An In atom (neighbours O at 2.09, 2.14, 2.18, 2.28 and 2.42 Å; nearest metal In at 3.13 Å; 2.01 Å from the defect) at an O vacancy (charge +1; the missing O was bonded to 2 In and 1 Ga; nearest metals Ga at 1.7 Å, In at 2.0 Å, In at 2.3 Å, Ga at 3.4 Å and Ga at 3.4 Å) in amorphous In-Ga-O with In:Ga = 1:2 was studied in LAK on r2SCAN geometries (remark: a learned potential made the glass; this form is never the stable one in HSE06), where its integrated s spin density within the atom's PAW sphere equals 0.043 electrons, its p-projected spin density integrated over the atomic PAW sphere equals 0.029 electrons and its nd↑ − nd↓ in the atom's PAW sphere equals 0.007 electrons. Within RPBE, the Cu adatom on Al-terminated θ-CuAl2(110) (lowest-energy displacement pattern found for the top atoms in the termination's own unit cell) (remark: not checked against measurements) is found to have a ΔEf^eff vs. stoichiometric bulk at 300 °C of 0.29 eV. ZrO2 (polar orthorhombic, No. 29) doped with La and Nb on 3.12% and 3.12% of the cation sites respectively (no applied stress, one quasirandom Zr30LaNbO64 supercell, single-domain homogeneous reversal, Pbcm-mediated, O crossing from one side of the cation planes to the other) was studied in r2SCAN (remark: not checked against measurements), where its ferroelectric switching barrier equals 137.3 meV per formula unit, its energy of the polarization-reversed state with respect to the starting state, for a fixed dopant arrangement equals 0.7 meV per formula unit and its spontaneous polarization Ps (half the switched charge along c) equals 68.5 μC/cm². Within RPBE//rev-vdW-DF2, CH3CNHCH on the (10-15) surface of ruthenium (remark: the same calculation in rev-vdW-DF2 missed its lab check; some starts fell apart, so it may be short-lived) is found to have an E_form (ref. CH4(g), NH3(g), H2(g)) of 3.89 eV. [Fe(C5H7O2)(OH)(H2O)3]+ (solvent: water) (octahedral, sextet, ligand bound by 2 carbonyl O; ligand, in any protonation state: acetylacetonate) was studied in B3LYP-D4/C-PCM with no outer waters, where its O–H distance for the bond involving the most positive hydrogen atom equals 0.972 Å, its zero-point vibrational energy (ZPVE) equals 518.0 kJ mol⁻¹ and its iron coordination number (CN) equals 6. Within scalar-relativistic PBE0, an isolated pair of neutral B and Zr atoms (lowest electronic state found, head-on collision, by centre-of-mass energy) (remark: not checked against measurements) is found to have a r_min(E = 1000 eV) of 0.3759 Å and a r_min(E = 3000 eV) of 0.2303 Å. Within ωB97M(2)//PBE0-D3(BJ), the gas-phase reaction SnH3(iPr) → SnH4 + propene (remark: not checked against measurements) is found to have a single-step enthalpy barrier at 298 K of 352.3 kJ mol⁻¹. the gas-phase dissociative electron attachment e⁻ + SiH3(hfac) → SiH2(hfac) + H⁻ (hfac: hexafluoroacetylacetonato) was studied in r2SCAN-D4//ωB97X-D3(BJ) (remark: not checked against measurements), where its 0 K thermochemical threshold energy equals 0.83 eV. Within ωB97M-V//ωB97X-D3(BJ), the gas-phase dissociation GaCl(OEt)⁺ → GaCl⁺ + OEt (remark: not checked against measurements; a structure keeps a stray imaginary mode) is found to have a ΔE of dissociation at 0 K of 3.72 eV. Within transition-state theory on ωB97M-V//r2SCAN+rVV10, the reaction O-H* + RuCpEt(CO)2 → O-RuEt(CO)2* + CpH (RuCpEt(CO)2 = dicarbonyl(cyclopentadienyl)(ethyl)ruthenium) on hydroxylated monoclinic ZrO2(-111), with 4.5 bridging OH per nm² (1.33 nm² cell, gas at 10 Pa) (remark: r2SCAN+rVV10 missed its lab check on sticking probabilities) is found to have an Arrhenius activation energy at 250 °C, relative to the adsorbed state of 1.64 eV, a lg(k/s⁻¹) for the reaction starting from the adsorbed state, 250 °C of -2.3, a decadic logarithm of the reverse reaction rate constant, k in s⁻¹, at 250 °C of 11.2 and a log10 γ (γ = reaction probability per collision) at 250 °C of -15.5. Within ωB97X-D3(BJ), gaseous GeCl3(OtBu)⁻ (doublet, anion of: (tert-butoxy)trichlorogermane) is found to have a ZPE correction of 3.521 eV. Within HSE06 ΔSCF on r2SCAN+rVV10 geometries, a Br atom (bonded to Si; Br-Si 2.40 Å; one of 2 alike) of intact adsorbed SiBr4 on a-Al2O3 (7.2 OH/nm²) (at a coverage of 0.90/nm²) (remark: not checked against measurements; one small patch, and a learned potential made the glass; the surface is metastable, as it has a lower form; at best metastable, as a reacted form is lower) is found to have a Br 3d5/2 binding energy shift relative to Br bonded to Si in gas-phase SiBr4 of -2.68 eV. A Zn atom (bonded to 4 O; 3.71 Å from the defect) at an O vacancy (charge 0; the missing O was bonded to 1 In, 1 Ga and 1 Zn; nearest metals In at 1.4 Å, Ga at 1.6 Å, Zn at 2.3 Å, Zn at 2.8 Å and Zn at 3.0 Å) in InGaZnO4 in the amorphous phase was studied in HSE06 on r2SCAN geometries (remark: such values missed their lab check; a learned potential made the glass), where its C_Q (e²qQ/h) of ⁶⁷Zn equals 14.4 MHz. Within r2SCAN+rVV10, a 5-layer stack of BN in Ab Bc Ab Ba Cb stacking (sites lettered from the bottom, anions in capitals) (remark: not checked against measurements) is found to have a valence band maximum at the K point with respect to the top-surface vacuum level of -6.093 eV, a layer 1 contribution to the VBM (layers counted from the bottom) of 0.00 %, a layer 2 contribution to the VBM (layers counted from the bottom) of 0.00 %, a layer 3 contribution to the VBM (layers counted from the bottom) of 0.00 %, a layer 4 contribution to the VBM (layers counted from the bottom) of 0.00 % and a layer 5 contribution to the VBM (layers counted from the bottom) of 100 %. Within ωB97M-V//ωB97X-D3(BJ), the breakup of the free negative ion GeHF2⁻ into GeHF and F⁻ fragments (remark: not checked against measurements) is found to have a ΔE of dissociation at 0 K of 3.09 eV. Within HISS, O vacancy with 2 added H atoms near the amorphous HfO2/amorphous InGaZn4O7 interface (depth in a-HfO2 = 1.0 Å, relative to interface 1) (remark: one site in one model; the defect moves or rebonds away from this site; a lower structure may be missing; a nearby site is lower; a lower state of another sort isn't counted; not checked against measurements) is found to have a binding energy of 2 H relative to free atoms (positive = bound), in charge state +2 before and after of 3.67 eV. Within PBEsol + Kubo-Greenwood, the amorphous phase of IrSi (rapidly cooled from the melt, vibrations excluded) (remark: the same calculation in r2SCAN missed its lab check on glasses; the true value may be far higher, owing to localization; a learned potential made the glass) is found to have an electrical resistivity in the T → 0 limit of 376 micro-ohm cm. dissociative electron attachment to gas-phase GaF2Br yielding F⁻ and GaFBr was studied in CCSD(T)//ωB97X-D3(BJ) (remark: not checked against measurements), where its 0 K thermochemical threshold energy equals 1.90 eV. polar orthorhombic (Pca21) ZrO2 with 12.5% Ce on the cation sites, the dopants filling adjacent cation planes in turn, normal to the b axis (Zr28Ce4O64 cell at zero stress, coherent polarization reversal via the tetragonal structure) was studied in HSE06 on r2SCAN+rVV10 geometries (remark: not checked against measurements), where its ferroelectric switching barrier equals 21.4 meV per formula unit. Within r2SCAN, a substitutional N impurity paired with a substitutional S impurity in diamond-cubic Ge in No. 227 (at the measured lattice, charge +1, C3v symmetry, atom: the defect's N, with 3 Ge as neighbours) is found to have a largest eigenvalue of the on-site force-constant matrix (all other atoms held fixed) of 15.7 eV/Å², a middle eigenvalue of the on-site force-constant matrix with all other atoms held fixed of 15.7 eV/Å² and an on-site force constant along the softest direction (all other atoms fixed) of 3.19 eV/Å². Within B2GP-PLYP-D3(BJ)//ωB97X-D3(BJ), the dissociative (e,2e) reaction of gas-phase SeCl(NCO) leading to neutral Se(NCO) and the Cl⁺ ion (remark: not checked against measurements) is found to have a 0 K thermochemical threshold energy of 15.29 eV. the gas-phase reaction Rh(MeCp)(chd) → Rh(MeCp) + chd (chd: 1,3-cyclohexadiene) was studied in r2SCAN-D4//PBE0-D3(BJ) (remark: not checked against measurements), where its bond dissociation energy at 298 K (as an enthalpy) equals 354.2 kJ mol⁻¹. An O atom (bonded to 1 In, 1 Ga and 1 Zn; 2.66 Å from the defect) at interstitial H (charge -1; as H on metal; nearest metals In at 1.8 Å, Ga at 2.6 Å, Zn at 2.7 Å, Zn at 2.7 Å and In at 2.7 Å) in amorphous In-Ga-Zn oxide (In:Ga:Zn = 2:1:1) was studied in LAK on r2SCAN geometries (remark: such values missed their lab check; a learned potential made the glass; usually not the lowest form at this charge; includes a lasting rearrangement of the glass), where its ¹⁷O quadrupolar coupling constant C_Q equals 5.20 MHz. Within scalar-relativistic r2SCAN, a neutral Ti atom interacting with a neutral Ru atom in vacuum (lowest state found, referenced to the free atoms) (remark: not checked against measurements; r2SCAN's free Ti atom has a configuration that isn't the lowest in CCSD(T)) is found to have a pair interaction energy at an interatomic distance of 0.9 Å of 167.3 eV, a pair interaction energy at an interatomic distance of 1 Å of 96.52 eV, a pair interaction energy at an interatomic distance of 1.1 Å of 54.93 eV, a pair interaction energy at an interatomic distance of 1.2 Å of 29.63 eV, a pair interaction energy at an interatomic distance of 1.3 Å of 14.13 eV and a pair interaction energy at an interatomic distance of 1.4 Å of 4.855 eV.